Y8PtGe3Te4 [R-3m] by r²SCAN+rVV10 -> avg. Bader vol. (Y) 16.4 Å^3, avg. Bader vol. (Pt) 35.8 Å^3, avg. Bader vol. (Ge) 35.4 Å^3, avg. Bader vol. (Te) 40.4 Å^3
Sr6P3S [P21/c] by r²SCAN+rVV10 -> avg. Bader vol. (Sr) 22.9 Å^3, avg. Bader vol. (P) 48.1 Å^3, avg. Bader vol. (S) 37.5 Å^3
CsTmCdTe3 [Cmcm] by r²SCAN+rVV10 -> avg. Bader vol. (Cs) 39.2 Å^3, avg. Bader vol. (Tm) 16.8 Å^3, avg. Bader vol. (Cd) 21.9 Å^3, avg. Bader vol. (Te) 46.6 Å^3
Ti5Fe4Ag [P4/mmm] by DFT (r2SCAN) -> avg. Bader vol. (Ti) 10.3 Å^3, avg. Bader vol. (Fe) 16.7 Å^3, avg. Bader vol. (Ag) 21.6 Å^3
Ag3TaTe2Se2 [Cmm2] by r²SCAN+rVV10 -> avg. Bader vol. (Ag) 23.4 Å^3, avg. Bader vol. (Ta) 16.4 Å^3, avg. Bader vol. (Te) 42.3 Å^3, avg. Bader vol. (Se) 34.3 Å^3
HfZrCo [Fmmm] by DFT (r2SCAN) -> avg. Bader vol. (Hf) 18.2 Å^3, avg. Bader vol. (Zr) 17.2 Å^3, avg. Bader vol. (Co) 19.4 Å^3
Ag2HgOCl2 [Cmc21] by DFT (r2SCAN) -> avg. Bader vol. (Ag) 21.9 Å^3, avg. Bader vol. (Hg) 23.6 Å^3, avg. Bader vol. (O) 13.1 Å^3, avg. Bader vol. (Cl) 26.9 Å^3
C11H16N2O5S [P-1] by r²SCAN+rVV10 -> avg. Bader vol. (C) 9.3 Å^3, avg. Bader vol. (H) 5.5 Å^3, avg. Bader vol. (O) 16.4 Å^3, avg. Bader vol. (N) 10.0 Å^3, avg. Bader vol. (S) 17.4 Å^3
Y6CoPt2 [P21/c] by DFT (r2SCAN) -> avg. Bader vol. (Y) 21.0 Å^3, avg. Bader vol. (Co) 28.3 Å^3, avg. Bader vol. (Pt) 39.6 Å^3
Ag4Au2In [C2/m] by DFT (r2SCAN) -> avg. Bader vol. (Ag) 18.1 Å^3, avg. Bader vol. (Au) 21.9 Å^3, avg. Bader vol. (In) 20.2 Å^3
AlSn4Sb5 [R3m] by r²SCAN+rVV10 -> avg. Bader vol. (Al) 10.3 Å^3, avg. Bader vol. (Sn) 35.6 Å^3, avg. Bader vol. (Sb) 43.1 Å^3
SnBr2 [Pnma] by r²SCAN+rVV10 -> avg. Bader vol. (Sn) 24.1 Å^3, avg. Bader vol. (Br) 34.7 Å^3